Calculated properties

Ti2N (P42/mnm), dissolved Li, rich limits set by the pure elements or spontaneous vacancies, ignoring other compounds by r²SCAN (remark: this method missed its lab check) → Q (V_Ti mechanism, equilibrium, Ti-rich, from the most stable site) 5.95 eV, equilibrium activation energy Q for diffusion via Ti vacancies in the N-rich limit, measured from its lowest-energy site 3.74 eV